DFT results

Task: estimate the r²SCAN+rVV10 result for the (112) surface plane of Y3Pt4Ga7 (C2/m).
Answer: surface energy per unit area 1.36 J/m^2

Q: What does DFT-r2SCAN give for Mg4ZnS5 (I-4m2)?
A: The shear modulus G is 23 GPa and the modulus of elasticity is 62 GPa.

Q: What does DFT-r2SCAN give for Ta8Rh (R-3)?
A: The density is 16.38 g/cc, the E_compound − E_competing phases is 29 meV/atom, the cohesive energy Ec is 7.82 eV atom⁻¹ and the DOS at the Fermi level is 0.85 per eV per atom.

Task: estimate the r²SCAN+D3 result for Nb3Te2 (I4/mmm).
Answer: density 7.96 g/cc, E_compound − E_competing phases 7 meV/atom and DOS at the Fermi level 0.51 per eV per atom

Q: What does DFT-r2SCAN give for RbZr4S8 (R-3m)?
A: The volume is 29.6 Å3/atom.

Q: What does DFT-r2SCAN give for the (001) surface plane of Cu5Au7 (C2/m)?
A: The surface energy per unit area is 0.97 J/m^2.

Task: estimate the DFT-r2SCAN result for the (013) surface plane of HfZr2C2 (Fddd).
Answer: surface energy per unit area 1.93 J/m^2

Task: estimate the DFT-HSE06 result for Sr3Nb2O8 (R-3m).
Answer: total magnetic moment per atom 0.00 μB per atom